According to r2SCANh, Ba4Nb2WO12 in R-3m has a magnetic moment of 0.00 μB/atom. According to r2SCAN+rVV10, AcIr2In2 in P4/nmm has a magnetic moment of 0.00 μB/atom. According to r2SCANh, orthorhombic In5P3Te3 in Pmm2 has a magnetic moment of 0.00 μB/atom. According to r²SCAN, monoclinic GaCrO3 in C2/m has a magnetic moment of 0.00 μB/atom.